DFT results

Calculations on Al2MgSe4 [R-3m, no. 166] with HSE yield a calculated band gap E_g of 2.05 eV.